Ga2IrRhMn2Ti2 in P-4m2; r²SCAN; mean Ti Bader volume: 9.8 Å3; mean Mn Bader volume: 12.5 Å3; mean Rh Bader volume: 20.0 Å3; mean Ir Bader volume: 22.5 Å3; mean Ga Bader volume: 13.9 Å3
Mo3NiB3 in Cmcm; r²SCAN; B0: 319 GPa
C2H18MgN2O12S2 in P-1; r2SCAN+rVV10; number of 3p electrons per sulfur atom in filled states: 1.2; normalized first moment of the occupied S 3p projected density of states about the VBM: -5.68 eV; number of 2p electrons per oxygen atom in filled states: 5.0; normalized first moment of the occupied O 2p projected density of states about the VBM: -2.86 eV
InHgRbI2 in C2/m; r2SCAN+rVV10; V/N: 40.3 A^3/atom